First-principles data

Task: estimate the r2SCAN meta-GGA result for the P_As defect (site 1 of 3) in tetragonal Zr₂CuAs₄ in P4̄m2, #115 (1/16 substitution).
Answer: density of states within about 0.4 eV of the Fermi energy 0.233 states/eV per atom

Q: What does HSE06 hybrid DFT give for monoclinic InGaS₃ in Cc, #9?
A: The photon energy at which the absorption coefficient reaches 10 μm⁻¹ is 4.062 eV, the R(589 nm) is 16.36 %, the 589 nm refractive index is 2.358, the k at 589 nm is 0.000, the 193 nm refractive index is 2.477 and the k at 193 nm is 1.300.